Q: What does DFT (r2SCAN) give for Cu4Si [Imma]?
A: The σ_abs/V for a small spherical nanoparticle in water at λ = 400–700 nm is 21 μm²/μm³ and the σ_abs/V for a small spherical nanoparticle in water at λ = 700–1350 nm is 4.6 μm²/μm³.

Task: estimate the r2SCAN+U result for orthorhombic CaUO3 [Pmma].
Answer: magnitude of the U spin magnetic moment with spin-orbit coupling 1.42 Bohr magnetons

Task: estimate the r2SCAN+rVV10 result for orthorhombic La2U2Se9 [Pmma].
Answer: J_s 0.15 T and spin polarization at E_F 58 %

Q: What does r2SCAN+SOC give for monoclinic HfTi2O6 [C2/m]?
A: The VB spin splitting is 0.00 meV, the spin-splitting parameter α of the valence band is 0.00 eV Å, the conduction-band spin splitting is 0.00 meV and the k-linear conduction-band spin-splitting coefficient is 0.00 eV Å.

Q: What does r2SCAN+rVV10 give for LaBiSb2 [P4/mmm]?
A: The density of states at the Fermi level with spin-orbit coupling is 0.64 per eV per atom.

Q: What does hybrid DFT (HSE06) give for tetragonal ordered TlGa0.5Al0.5S2 [I-4]?
A: The calculated electronic band gap is 2.84 eV.

Task: estimate the DFT (r2SCAN) result for rhombohedral LiSn2SeS3 [R-3m].
Answer: number of 5s electrons per tin atom in filled states 1.4, occupied Sn 5s band center relative to the Fermi level -7.97 eV, number of 5p electrons per tin atom in filled states 1.9, number of 4p electrons per selenium atom in filled states 4.6, occupied Se 4p band center relative to the Fermi level -3.47 eV and number of 3p electrons per sulfur atom in filled states 4.7

Task: estimate the DFT (r2SCAN) result for orthorhombic Ni3B [Cmcm].
Answer: nearest-neighbour bond length d(Ni–B) 2.01 Å